formation of Si(OH)₂(OSiH₃)(OS(O)₂(OH)) and SiH₃(OH) from H₂SO₄ and Si(OH)₂(OSiH₃)₂ in water, 1 M undissociated species in pure water, implicit solvent only
functional: ωB97M-V/SMD//B3LYP-D4
remark: checked against only a few measurements
G(products) − G(reactants) at 25 °C: 21.0 kJ/mol
electronic reaction energy ΔE: 13.1 kJ/mol

aq. reaction producing H₂O + GeHF₂(OGeH₃) from H₂O₂ + GeHF₂(GeH₃), 1 M undissociated species in pure water, implicit solvent only
functional: PBE0-D3(BJ)/SMD//B3LYP-D4
remark: checked against only a few measurements
G(products) − G(reactants) at 25 °C: -351.6 kJ/mol

the aqueous reaction H2O + Al(OH)2(SbH2)(H2O) → Al(OH)3(H2O) + SbH3, undissociated molecules at 1 mol/L in pure water, no explicit solvent
functional: DLPNO-CCSD(T)/CBS//B3LYP-D4 plus ωB97M-V/SMD solvation
remark: checked against only a few measurements
G(products) − G(reactants) at 25 °C: -83.8 kJ/mol

aq. reaction producing H₂O + Ge(SiH₃)₂(OSiH₃)₂ from H₂O₂ + Ge(SiH₃)₃(OSiH₃), 1 M undissociated species in pure water, implicit solvent only
functional: LC-ωPBE-D3(BJ)/SMD//B3LYP-D4
remark: checked against only a few measurements
G(products) − G(reactants) at 25 °C: -431.2 kJ/mol

the aqueous reaction H2O + SiF(OH)2(NHSiH3) → SiH3(NH2) + SiF(OH)3, undissociated molecules at 1 mol/L in pure water, no explicit solvent
functional: LC-ωPBE-D3(BJ)/SMD//B3LYP-D4
remark: checked against only a few measurements
G(products) − G(reactants) at 25 °C: -32.1 kJ/mol

the aqueous reaction NH2OH + Si(OH)3(OB(OH)2) → B(OH)2(ONH2) + Si(OH)4, undissociated molecules at 1 mol/L in pure water, no explicit solvent
functional: LC-ωPBE-D3(BJ)/SMD//B3LYP-D4
remark: checked against only a few measurements
G(products) − G(reactants) at 25 °C: -3.3 kJ/mol

the aqueous reaction CH3C(O)OOH + GeH2(OH)(SnH3) → CH3COOH + GeH2(OH)(OSnH3), undissociated molecules at 1 mol/L in pure water, no explicit solvent
functional: LC-ωPBE-D3(BJ)/SMD//B3LYP-D4
remark: checked against only a few measurements
G(products) − G(reactants) at 25 °C: -363.4 kJ/mol

aq. reaction producing H₂O + SiH₂(OH)(OPH₂) from H₂O₂ + SiH₂(OH)(PH₂), 1 M undissociated species in pure water, implicit solvent only
functional: r2SCAN-D4/SMD//B3LYP-D4
remark: checked against only a few measurements
G(products) − G(reactants) at 25 °C: -383.6 kJ/mol

the aqueous reaction Si(OH)3(NHCH3) + H2O → CH3(NH2) + Si(OH)4, undissociated molecules at 1 mol/L in pure water, no explicit solvent
functional: r2SCAN-D4/SMD//B3LYP-D4
remark: checked against only a few measurements
G(products) − G(reactants) at 25 °C: -54.4 kJ/mol

aq. reaction producing CH₃COOH + GeH₂(OH)(GeH₃) from CH₃C(O)OOH + GeH₃(GeH₃), 1 M undissociated species in pure water, implicit solvent only
functional: PBE0-D3(BJ)/SMD//B3LYP-D4
remark: checked against only a few measurements
G(products) − G(reactants) at 25 °C: -349.7 kJ/mol

aq. reaction producing CH₃COOH + GeF₃(OGeH₃) from CH₃C(O)OOH + GeF₃(GeH₃), 1 M undissociated species in pure water, implicit solvent only
functional: ωB97M-V/C-PCM//B3LYP-D4
remark: checked against only a few measurements
G(products) − G(reactants) at 25 °C: -336.0 kJ/mol

the aqueous reaction Si(OH)3(NH2) + H3PO4 → NH3 + Si(OH)3(OP(O)(OH)2), undissociated molecules at 1 mol/L in pure water, no explicit solvent
functional: ωB97M-V/C-PCM//B3LYP-D4
remark: checked against only a few measurements
G(products) − G(reactants) at 25 °C: -44.4 kJ/mol

aqueous reaction HF + [Si(OH)3(OIn(OH)3)]⁻ → Si(OH)4 + [InF(OH)3]⁻, 1 M undissociated species in pure water, implicit solvent only
functional: r2SCAN-D4/SMD//B3LYP-D4
remark: checked against only a few measurements; the continuum hydrates HF too weakly; continuum solvation is poor at so high a charge
G(products) − G(reactants) at 25 °C: -28.4 kJ/mol

solution reaction HF + Si(NH₂)₃(NHSi(OH)₃) → SiF(NH₂)₃ + Si(OH)₃(NH₂) (solvent: water), 1 M undissociated species in pure water, implicit solvent only
functional: ωB97M-V/C-PCM//B3LYP-D4
remark: checked against only a few measurements
G(products) − G(reactants) at 25 °C: -86.9 kJ/mol

the aqueous reaction CH3COOH + Si(CH3)3(OSiH3) → Si(CH3)3(OC(O)(CH3)) + SiH3(OH), undissociated molecules at 1 mol/L in pure water, no explicit solvent
functional: ωB97M-V/SMD//B3LYP-D4
remark: checked against only a few measurements
G(products) − G(reactants) at 25 °C: 18.7 kJ/mol
electronic reaction energy ΔE: 18.2 kJ/mol

the aqueous reaction HOOCCOOH + Zn(OH)(OIn(OH)2(H2O))(H2O)2 → Zn(OH)(OC(O)(C(O)(OH)))(H2O)2 + In(OH)3(H2O), undissociated molecules at 1 mol/L in pure water, no explicit solvent
functional: PBE0-D3(BJ)/SMD//B3LYP-D4
remark: checked against only a few measurements
G(products) − G(reactants) at 25 °C: -12.7 kJ/mol